Computed values

Task: estimate the PBEsol result for Ga3AlPAs3 in Cm.
Answer: calculated band gap 0.90 eV

Q: What does MACE-MPA-0 (machine-learned potential) give for AgInTeSe in Pmm2?
A: The bulk modulus is 38 GPa.

Q: What does vdW-DF give for the (001) surface of MoAlB MAB phase in Cmcm (7.7 Å film) (remark: doubtful: it includes the strain energy of another functional's geometry)?
A: The surface energy is 2.60 J/m².

Q: What does PET-OMat-S (machine-learned potential) give for WMo(001) surface in Imma (9.0 Å film)?
A: The surface energy is 2.99 J/m².

Task: estimate the GW (G0W0@PBE) result for InAl3As2Sb2 in Pmm2.
Answer: calculated band gap 0.95 eV

Q: What does PBEsol give for a (100)-oriented film of Zr3Si2 (about 11 Å thick, with As for the outermost Si)?
A: The density of states within about 0.2 eV of the Fermi level is 1.006 states/eV per atom.

Task: estimate the LDA result for AgCuNiSn(110) surface in F-43m (6.6 Å film) (remark: doubtful: it includes the strain energy of another functional's geometry).
Answer: surface energy 1.32 J/m²

Q: What does PBE give for Sb2SeTe2(010) surface in Cm (6.3 Å film)?
A: The mean distance to the nearest neighbour is 2.782 Å, the distance between the film's outermost nuclei is 4.406 Å and the shortest distance between two atoms is 2.531 Å.

Task: estimate the rSCAN result for the neutral point defect Se_{Te} in Sn3Se2Te in Immm (30-atom cell, from the pure elements) (remark: doubtful: it includes the strain energy of another functional's geometry).
Answer: formation energy -0.38 eV

Q: What does PET-MAD-S 1.6 (machine-learned potential) give for the neutral point defect H_{i} in L12 Cu3Au (32-atom cell, Cu-rich)?
A: The formation energy is 0.24 eV.

Q: What does LDA give for Al2AsSb in R3m (remark: without LO-TO splitting)?
A: The highest zone-center phonon is 362 cm⁻¹.

Q: What does LDA give for the point defect Ga_{Ge} (site 1 of 2) in HfGe2SiO8 in Pmmm (1 in 6)?
A: The calculated widest gap near the Fermi level is 1.553 eV and the calculated gap between filled and empty levels is 0.000 eV.

Task: estimate the PW91 result for IrCo2Al in Immm.
Answer: magnetic moment 0.85 μB per atom

Q: What does r²SCAN+rVV10 give for C40 tantalum disilicide(0001) surface (10.9 Å film) (remark: doubtful: it includes the strain energy of another functional's geometry)?
A: The surface energy is 2.77 J/m².

Task: estimate the PBE result for the (11-20) surface of GaAlSb2 in R3m (4.4 Å film).
Answer: calculated band gap 1.15 eV

Task: estimate the PBE result for the neutral point defect V_{N} in chalcopyrite magnesium silicon nitride (32-atom cell, from the pure elements) (remark: doubtful: it includes the strain energy of another functional's geometry).
Answer: formation energy 5.42 eV